First-principles data

When orthorhombic MnCoPdNi [Pmm2, orthorhombic] (biaxially strained by +1% in the (010) plane) is calculated with DFT-PBE, the magnetic moment is 1.6 μB/atom.
When CuBiO2 [P4mm] is calculated with SevenNet-l3i5 (machine-learned potential), the Hill-averaged shear modulus G_H is 11.93 GPa, the VRH Young's modulus is 33.09 GPa, the elastic tensor component C11 is 118.7 GPa, the elastic tensor component C12 is 98.96 GPa, the elastic tensor component C13 is 41.91 GPa and the elastic tensor component C33 is 30.05 GPa.
When rhombohedral ordered Sn0.4Ge0.2Si0.4 [R3m, rhombohedral] (biaxially strained by +2% in the (0001) plane) is calculated with GFN1-xTB (tight binding), the E_strain is 7.287 meV per atom and the average of the two in-plane principal stresses (tension taken as positive) is 2.139 GPa.
We ran DFT-PBE on tetragonal FeYAsS [P4/nmm, tetragonal] (FM ordering) and found that its magnetic moment is 0.5 μB/atom.